First-principles data

formula & system & method & remark & solution energy (taking up bixbyite Sc2O3 and giving off monoclinic HfO2) [eV per Sc] \\
\hline
unsupported 6-cation-layer (001) slab cleaved from ferroelectric o-HfO$_2$ (Pca21) & polar axis along c, 1×2 supercell (52 Å²) with 2 OH⁻ adsorbed on the positive surface and 2 H⁺ on the negative surface, 2 Sc substituting for Hf and 1 oxygen vacancy, dopants in the outermost cation layer of the positive polar surface & PBEsol on r2SCAN+rVV10 geometries & not checked against measurements & 0.037 \\